Computed values

At the hybrid DFT (HSE06) level, the Sb_Os defect in osmium tetrabromide (space group #65) (1 in every 6 substituted) (remark: doubtful: it includes the strain energy of another functional's geometry) shows a substitution energy of -1.0 eV. According to DFT (PBEsol), the K_Ba defect (8-fold site) in Ba₄IrO₆ (space group #167) (1 in every 16 substituted) has a substitution energy of 2.5 eV. According to DFT (r2SCAN), Zn substituting for Mo in Mo3Ir (space group Pm-3n) (1 in 24) has a substitution energy of 0.3 eV. According to DFT (r2SCAN), the Si_P defect (site 2 of 3) in Al₆AsP₅ (space group #8) (1 in every 15 substituted) has a substitution energy of 3.0 eV.